{"compound": "diamond cubic Si", "space_group": "Fd-3m", "system": "interstitial B, charge 0, spin 1/2, about Cs symmetry, nucleus: Si with 4 Si at 2.33 to 2.36 Å, 3.26 Å from the atom with the most spin", "method": "r2SCAN on HSE06 geometries", "remark": "this charge is never the stable one; the isotropic part lacks core polarization", "²⁹Si a_iso [MHz]": -84.2, "anisotropic ²⁹Si hyperfine constant b (A∥ = a + 2b) [MHz]": -17.0}